Simulation summary

H-terminated Si(001)-(2×1), band of the scissor of BH2 bonded to two Si (one mode per cell) at the reacting site after the step BH3(g) + H* → BH2* + H2(g) (at a surface Si atom), 2.4 nm² cell by rev-vdW-DF2 (remark: the product may have lower forms) → harmonic frequency 1044 cm⁻¹